Computed values

Crystal; Space group; System; Method; Result
monoclinic MoTa5; #12; -; DFT (PBEsol); "N(E) within ~0.2 eV of EF 1.057 states/eV per atom; GH 70.71 GPa; E_VRH 191.3 GPa; isotropic Poisson ratio (VRH) 0.353; polycrystalline longitudinal sound velocity 4.401 km s⁻¹; transverse elastic wave velocity in the polycrystal 2.097 km s⁻¹"
trigonal Al2C; #164; -; BEEF-vdW; "N(E) within ~0.2 eV of EF 0.151 states/eV per atom; mean magnitude of the group velocity on the Fermi surface 7.262 10⁵ m/s"
orthorhombic ordered PtSi0.25Ge0.75; #25; keeping the Sn4SiGe3 lattice; DFT (PBEsol); N(E) within ~0.2 eV of EF 0.924 states/eV per atom
hcp tin; -; -; BEEF-vdW; "N(E) within ~0.2 eV of EF 0.550 states/eV per atom; Drude plasma energy ħω_p averaged over directions 9.653 eV; in-plane Drude plasma frequency 9.469 eV; intraband plasma frequency ωp (E ∥ c) 10.01 eV; orientation-averaged ρλ product 7.249 10⁻¹⁶ Ω m²; (ρλ)_ab 7.575 10⁻¹⁶ Ω m²"
tetragonal bismuth oxytelluride; #139; biaxial ε∥ = -1.6%, (001) plane; r2SCAN meta-GGA; "N(E) within ~0.2 eV of EF 0.046 states/eV per atom; E_strain 6.135 meV/atom; average in-plane normal stress (+ tensile, − compressive) -3.050 GPa"
tetragonal Zn2RhV5; #115; -; SOGGA; N(E) within ~0.2 eV of EF 1.250 states/eV per atom
MoPt2-type Pt2W; -; -2.25% uniaxial deformation along [100], cell otherwise fixed; HSE06 hybrid DFT; "N(E) within ~0.2 eV of EF 0.425 states/eV per atom; mean magnitude of the group velocity on the Fermi surface 7.041 10⁵ m/s"
orthorhombic FeVNb; #74; biaxial ε∥ = +1.2%, (010) plane; BLYP; N(E) within ~0.2 eV of EF 1.401 states/eV per atom
trigonal Zn2Cu2MgSr; #164; keeping the SrMgAu2Zn2 lattice; HISS; N(E) within ~0.2 eV of EF 0.399 states/eV per atom
tetragonal ZnAgAu2; #123; at 16 GPa; DFT (PBEsol); "N(E) within ~0.2 eV of EF 0.257 states/eV per atom; mean magnitude of the group velocity on the Fermi surface 12.13 10⁵ m/s"
tetragonal TaTiBa2O6; #123; -; DFT-LDA; N(E) within ~0.2 eV of EF 0.223 states/eV per atom
monoclinic MoO2I2; #15; at 2 GPa; vdW-DF-cx; N(E) within ~0.2 eV of EF 0.223 states/eV per atom
rhombohedral CdAuNiSr; #160; (11-20) in-plane biaxial strain of +4.5%, no out-of-plane cell relaxation; TASK; "N(E) within ~0.2 eV of EF 0.397 states/eV per atom; mean magnitude of the group velocity on the Fermi surface 6.001 10⁵ m/s"
tetragonal Ga6RhLa; #123; -; r²SCAN+SOC; N(E) within ~0.2 eV of EF 0.313 states/eV per atom
trigonal LaLi2S3; #164; -; DFT (PBEsol); "N(E) within ~0.2 eV of EF 0.749 states/eV per atom; second-order elastic constant C11 74.35 GPa; second-order elastic constant C12 36.48 GPa; second-order elastic constant C13 29.66 GPa; second-order elastic constant C33 46.89 GPa; second-order elastic constant C44 -13.15 GPa"
orthorhombic Bi2Sc3Se; #71; -; OFR2; N(E) within ~0.2 eV of EF 0.416 states/eV per atom
CrB-type YGe; -; [010]–[100] shear strain: +2.4%; DFT-LDA; "N(E) within ~0.2 eV of EF 0.495 states/eV per atom; mean magnitude of the group velocity on the Fermi surface 4.578 10⁵ m/s; E_strain 2.162 meV/atom; shear stress σs 1.332 GPa"
rhombohedral titanium tin carbide; #160; -; r2SCAN meta-GGA; "N(E) within ~0.2 eV of EF 0.386 states/eV per atom; mean magnitude of the group velocity on the Fermi surface 5.156 10⁵ m/s"
hexagonal InZr3; #194; -; DFT (PBEsol); "N(E) within ~0.2 eV of EF 0.962 states/eV per atom; GH 43.06 GPa; E_VRH 113.6 GPa; second-order elastic constant C11 163.6 GPa; second-order elastic constant C12 86.96 GPa; second-order elastic constant C13 61.96 GPa"
cubic ReMoV2; #216; keeping the V2MoCr lattice; PBEsol+SOC; N(E) within ~0.2 eV of EF 0.462 states/eV per atom
Zr4CN2; I4/mmm; -; r2SCAN meta-GGA; N(E) within ~0.2 eV of EF 0.493 states/eV per atom
cubic AlZnLiSc; #216; -; WC; "N(E) within ~0.2 eV of EF 0.388 states/eV per atom; mean magnitude of the group velocity on the Fermi surface 5.673 10⁵ m/s"
La3YAs4; Cmmm; -; DFT (PBEsol); "N(E) within ~0.2 eV of EF 0.110 states/eV per atom; GH 44.12 GPa; E_VRH 110.3 GPa; isotropic Poisson ratio (VRH) 0.250; polycrystalline longitudinal sound velocity 4.649 km s⁻¹; transverse elastic wave velocity in the polycrystal 2.685 km s⁻¹"
hexagonal AlReB4; #191; -; r2SCAN meta-GGA; N(E) within ~0.2 eV of EF 0.305 states/eV per atom